[r2SCAN] Y at an Zr site in a-Zr41Si11N48, mean of the per-site values (remark: a learned potential made the glass): net Bader charge of Y = 1.90 e, V_Bader(Y) = 13.6 Å^3, m_Y = 0 μB, shortest interatomic distance from Y = 2.25 angstrom